DFT results

compound  space group  functional  result
ZnMgLaSr  F4̄3m, No. 216  r²SCAN  unscreened intraband plasma energy 3.79 eV; lowest plasmon energy 10.45 eV; quasi-static Q_LSPR (−ε1/ε2) at 633 nm 0.36; opaque-surface solar absorptance α_sol 39 %; daylight transmittance of a 10 nm film 32 %; mean ε2 over 800–2500 nm (interband only, no Drude term) 31
PtRh₃Y₂Ge₄  P4̄m2, No. 115  r²SCAN  unscreened intraband plasma energy 4.03 eV; smallest principal Drude plasma energy ħω_p 2.38 eV; lowest plasmon energy 17.53 eV; quasi-static Q_LSPR (−ε1/ε2) at 633 nm 0.32; opaque-surface solar absorptance α_sol 42 %; daylight transmittance of a 10 nm film 37 %
Ti₄Ag₃YO₁₂  Im3̄, No. 204  r²SCAN  unscreened intraband plasma energy 1.56 eV; lowest plasmon energy 0.57 eV; width of the transparent window on the high-energy side of the plasmon 0.74 eV; opaque-surface solar absorptance α_sol 76 %; daylight transmittance of a 10 nm film 56 %; mean ε2 over 800–2500 nm (interband only, no Drude term) 0.48
Au₃AgZr₄  P4mm, No. 99  r²SCAN  unscreened intraband plasma energy 3.99 eV; smallest principal Drude plasma energy ħω_p 3.67 eV; lowest plasmon energy 13.32 eV; opaque-surface solar absorptance α_sol 45 %; daylight transmittance of a 10 nm film 17 %; hyperbolic bandwidth 0.00 eV
IrSc₆As₂  P6̄2m, No. 189  r²SCAN  unscreened intraband plasma energy 2.02 eV; smallest principal Drude plasma energy ħω_p 1.39 eV; lowest plasmon energy 15.09 eV; quasi-static Q_LSPR (−ε1/ε2) at 633 nm 0.10; opaque-surface solar absorptance α_sol 51 %; daylight transmittance of a 10 nm film 42 %
Sn₄InRh₃Ba₂  P4̄m2, No. 115  r²SCAN  unscreened intraband plasma energy 3.73 eV; smallest principal Drude plasma energy ħω_p 2.35 eV; lowest plasmon energy 11.40 eV; quasi-static Q_LSPR (−ε1/ε2) at 633 nm 0.36; opaque-surface solar absorptance α_sol 42 %; daylight transmittance of a 10 nm film 39 %
AlGaCa  C2/m, No. 12  r²SCAN  unscreened intraband plasma energy 3.32 eV; smallest principal Drude plasma energy ħω_p 2.69 eV; lowest plasmon energy 13.15 eV; opaque-surface solar absorptance α_sol 43 %; daylight transmittance of a 10 nm film 15 %; hyperbolic bandwidth 0.00 eV
Sr₄N₂Br  R3̄m, No. 166  r²SCAN+rVV10  unscreened intraband plasma energy 1.75 eV; smallest principal Drude plasma energy ħω_p 0.08 eV; lowest plasmon energy 0.94 eV; interband absorption edge 1.72 eV; width of the transparent window on the high-energy side of the plasmon 0.79 eV; opaque-surface solar absorptance α_sol 79 %
Pt₃Pd₄Mg₂  C2/m, No. 12  r²SCAN  unscreened intraband plasma energy 3.18 eV; smallest principal Drude plasma energy ħω_p 2.81 eV; quasi-static Q_LSPR (−ε1/ε2) at 633 nm 0.30; opaque-surface solar absorptance α_sol 36 %; daylight transmittance of a 10 nm film 19 %; hyperbolic bandwidth 0.00 eV
AlCu  Pmma, No. 51  r²SCAN  unscreened intraband plasma energy 5.73 eV; smallest principal Drude plasma energy ħω_p 5.49 eV; quasi-static Q_LSPR (−ε1/ε2) at 633 nm 0.12; opaque-surface solar absorptance α_sol 30 %; daylight transmittance of a 10 nm film 9 %; hyperbolic bandwidth 0.00 eV
Bi₄AuMg₁₀  I4/m, No. 87  r²SCAN+rVV10  unscreened intraband plasma energy 3.16 eV; smallest principal Drude plasma energy ħω_p 3.10 eV; lowest plasmon energy 0.83 eV; width of the transparent window on the high-energy side of the plasmon 0.00 eV; opaque-surface solar absorptance α_sol 53 %; daylight transmittance of a 10 nm film 22 %
Ga₃Pt₅Sr  Cmcm, No. 63  r²SCAN  unscreened intraband plasma energy 3.51 eV; smallest principal Drude plasma energy ħω_p 2.97 eV; lowest plasmon energy 13.45 eV; quasi-static Q_LSPR (−ε1/ε2) at 633 nm 0.21; opaque-surface solar absorptance α_sol 39 %; daylight transmittance of a 10 nm film 27 %
Ti3CN2  Immm  r²SCAN  unscreened intraband plasma energy 6.30 eV; smallest principal Drude plasma energy ħω_p 5.50 eV; lowest plasmon energy 12.28 eV; quasi-static Q_LSPR (−ε1/ε2) at 633 nm 0.01; opaque-surface solar absorptance α_sol 41 %; daylight transmittance of a 10 nm film 59 %
RhNiZr₂  Amm2, No. 38  r²SCAN  unscreened intraband plasma energy 4.04 eV; smallest principal Drude plasma energy ħω_p 3.54 eV; lowest plasmon energy 13.74 eV; quasi-static Q_LSPR (−ε1/ε2) at 633 nm 0.02; opaque-surface solar absorptance α_sol 41 %; daylight transmittance of a 10 nm film 22 %
YB₂C₂  I4/mcm, No. 140  r²SCAN  unscreened intraband plasma energy 5.58 eV; smallest principal Drude plasma energy ħω_p 5.43 eV; lowest plasmon energy 19.34 eV; opaque-surface solar absorptance α_sol 48 %; daylight transmittance of a 10 nm film 63 %; hyperbolic bandwidth 0.00 eV
SnIn₃Ba₂  Cm, No. 8  r²SCAN  unscreened intraband plasma energy 2.38 eV; smallest principal Drude plasma energy ħω_p 1.89 eV; lowest plasmon energy 10.41 eV; opaque-surface solar absorptance α_sol 47 %; daylight transmittance of a 10 nm film 20 %; hyperbolic bandwidth 0.00 eV
Y2Pd9Sb  P4/mmm  r²SCAN  unscreened intraband plasma energy 2.84 eV; smallest principal Drude plasma energy ħω_p 2.26 eV; opaque-surface solar absorptance α_sol 45 %; daylight transmittance of a 10 nm film 20 %; hyperbolic bandwidth 0.00 eV; mean ε2 over 800–2500 nm (interband only, no Drude term) 36
Rh₂TbSi₂  I4/mmm, No. 139  r²SCAN  unscreened intraband plasma energy 4.36 eV; smallest principal Drude plasma energy ħω_p 3.75 eV; lowest plasmon energy 16.96 eV; quasi-static Q_LSPR (−ε1/ε2) at 633 nm 0.14; opaque-surface solar absorptance α_sol 42 %; daylight transmittance of a 10 nm film 30 %
La6As2Se3S  C2/m  r²SCAN+rVV10  unscreened intraband plasma energy 3.66 eV; smallest principal Drude plasma energy ħω_p 3.38 eV; lowest plasmon energy 1.67 eV; width of the transparent window on the high-energy side of the plasmon 0.00 eV; opaque-surface solar absorptance α_sol 54 %; daylight transmittance of a 10 nm film 73 %
Pd₅CuTe₈  F4̄3m, No. 216  r²SCAN+rVV10  unscreened intraband plasma energy 3.25 eV; lowest plasmon energy 16.80 eV; quasi-static Q_LSPR (−ε1/ε2) at 633 nm 0.18; opaque-surface solar absorptance α_sol 38 %; daylight transmittance of a 10 nm film 24 %; mean ε2 over 800–2500 nm (interband only, no Drude term) 40
Al₂CuIr₂Ti₂Mg  P4̄m2, No. 115  r²SCAN  unscreened intraband plasma energy 2.60 eV; smallest principal Drude plasma energy ħω_p 2.42 eV; lowest plasmon energy 17.77 eV; opaque-surface solar absorptance α_sol 52 %; daylight transmittance of a 10 nm film 16 %; hyperbolic bandwidth 0.00 eV
Ga₆PdRhBa₂  R3̄m, No. 166  r²SCAN  unscreened intraband plasma energy 2.49 eV; smallest principal Drude plasma energy ħω_p 2.28 eV; lowest plasmon energy 11.69 eV; opaque-surface solar absorptance α_sol 42 %; daylight transmittance of a 10 nm film 21 %; hyperbolic bandwidth 0.00 eV
La2Pt3CuP4  P-4m2  r²SCAN  unscreened intraband plasma energy 3.39 eV; smallest principal Drude plasma energy ħω_p 2.25 eV; lowest plasmon energy 16.77 eV; opaque-surface solar absorptance α_sol 50 %; daylight transmittance of a 10 nm film 34 %; hyperbolic bandwidth 0.00 eV
In₁₅Mg₄La  P4/mmm, No. 123  r²SCAN  unscreened intraband plasma energy 6.00 eV; smallest principal Drude plasma energy ħω_p 4.91 eV; lowest plasmon energy 11.48 eV; quasi-static Q_LSPR (−ε1/ε2) at 633 nm 2.0; opaque-surface solar absorptance α_sol 14 %; daylight transmittance of a 10 nm film 16 %
Ga₅Cu₃Ca₂  Ibam, No. 72  r²SCAN  unscreened intraband plasma energy 5.32 eV; smallest principal Drude plasma energy ħω_p 5.20 eV; lowest plasmon energy 13.28 eV; quasi-static Q_LSPR (−ε1/ε2) at 633 nm 0.54; opaque-surface solar absorptance α_sol 30 %; daylight transmittance of a 10 nm film 29 %
Hf3ZrCo  Cmmm  r²SCAN  unscreened intraband plasma energy 3.36 eV; smallest principal Drude plasma energy ħω_p 2.21 eV; lowest plasmon energy 17.06 eV; opaque-surface solar absorptance α_sol 41 %; daylight transmittance of a 10 nm film 21 %; hyperbolic bandwidth 0.00 eV
SnAuAg₂S₄  I4̄2m, No. 121  r²SCAN  unscreened intraband plasma energy 2.42 eV; lowest plasmon energy 1.26 eV; width of the transparent window on the high-energy side of the plasmon 0.00 eV; opaque-surface solar absorptance α_sol 73 %; daylight transmittance of a 10 nm film 64 %; hyperbolic bandwidth 0.00 eV
GaRh₅Zr₂  Pbam, No. 55  r²SCAN  unscreened intraband plasma energy 3.29 eV; smallest principal Drude plasma energy ħω_p 2.83 eV; lowest plasmon energy 12.71 eV; opaque-surface solar absorptance α_sol 45 %; daylight transmittance of a 10 nm film 15 %; hyperbolic bandwidth 0.00 eV
GaMoNbC  P3̄m1, No. 164  r²SCAN  unscreened intraband plasma energy 4.36 eV; smallest principal Drude plasma energy ħω_p 1.62 eV; lowest plasmon energy 20.91 eV; opaque-surface solar absorptance α_sol 45 %; daylight transmittance of a 10 nm film 26 %; hyperbolic bandwidth 0.13 eV
Sc5RuAu4  P4/mmm  r²SCAN  unscreened intraband plasma energy 5.18 eV; smallest principal Drude plasma energy ħω_p 5.12 eV; lowest plasmon energy 12.13 eV; quasi-static Q_LSPR (−ε1/ε2) at 633 nm 0.16; opaque-surface solar absorptance α_sol 42 %; daylight transmittance of a 10 nm film 45 %
Sn₄Ir₃RhSr₂  P4̄m2, No. 115  r²SCAN  unscreened intraband plasma energy 3.49 eV; smallest principal Drude plasma energy ħω_p 2.01 eV; lowest plasmon energy 12.47 eV; quasi-static Q_LSPR (−ε1/ε2) at 633 nm 0.44; opaque-surface solar absorptance α_sol 39 %; daylight transmittance of a 10 nm film 33 %
MgRh2Sb  P4/mmm  r²SCAN  unscreened intraband plasma energy 5.88 eV; smallest principal Drude plasma energy ħω_p 4.74 eV; lowest plasmon energy 17.80 eV; opaque-surface solar absorptance α_sol 42 %; daylight transmittance of a 10 nm film 27 %; hyperbolic bandwidth 0.00 eV